crystal; symmetry; theory; result
CoNiAs₂; No. 164; r2SCAN; "perceptual lightness L* 78; CIELAB a* 0.00; CIELAB b* 15; C* (CIELAB color) 15"
Sr2AlSbTe5; Cmc21; r²SCAN+rVV10 shifted to the HSE06 gap; "calculated offset of the absorption onset above the band gap 0.44 eV; direct absorption onset at α = 10 μm⁻¹ 2.14 eV; direct optical absorption coefficient α at λ = 589 nm 7.1 per μm; ideal solar cell efficiency η (thickness L = 0.5 μm, direct absorption) 18.1 %"
Fr₂PdCl₅; No. 123; r²SCAN+rVV10; calculated energy gap 0.38 eV
Sr2PtGe; P21/m; r2SCAN; formation enthalpy -0.82 eV/atom